With DFT-r2SCAN, we obtain for LaIr2GaSn in P4/nmm a CIE 1976 lightness of 77, a CIELAB a* (+ red, − green) of -1, a CIE b* of 1 and a metric chroma C*_ab of 1. Calculations on tetragonal IrNiLaAs2 in P4/nmm with DFT-r2SCAN yield a formation enthalpy of -0.9 eV atom⁻¹. With DFT-r2SCAN, we obtain for trigonal CeLaO2Se in P3m1 a minimum Ce–O interatomic distance of 2.38 Å, a minimum La–O interatomic distance of 2.40 Å and a minimum Ce–Se interatomic distance of 3.11 Å. Calculations on monoclinic HgCeK2S4 in P2/m with r²SCAN+rVV10 yield a minimum Hg–S interatomic distance of 2.71 Å, a minimum Ce–S interatomic distance of 2.73 Å and a minimum K–S interatomic distance of 3.05 Å. Calculations on orthorhombic Ga3CuSr in Cmcm with DFT-r2SCAN yield an ε_2 at 3 eV excluding the intraband (Drude) term of 12 and an ε_2 at 5 eV excluding the intraband (Drude) term of 5.5. Calculations on tetragonal Ga5RuSc in P4/mmm with DFT-r2SCAN yield an average interband dielectric loss factor ε″ over the 800–2500 nm band of 31. Calculations on tetragonal RhGaPdO6 in P4_2nm with DFT-HSE06 yield a theoretical direct gap E_g^dir of 1.34 eV. With DFT-r2SCAN, we obtain for monoclinic BiSrO2F in P2_1/m a bandgap pressure coefficient α_P of -81.1 meV/GPa, a theoretical change in band gap per unit volumetric strain of 2.93 eV, a theoretical rate of change of the minimum vertical gap with the natural logarithm of volume of 0.42 eV and an incompressibility K of 36.1 GPa.